Simulation summary

Q: What does MS2 give for tetragonal RDP?
A: The lattice constant a is 7.585 Å and the lattice constant c is 7.257 Å.
As measured, RbH2PO4 (I-42d) has a = 7.622, c = 7.315 Å (tetragonal (paraelectric, phase III), 298 K).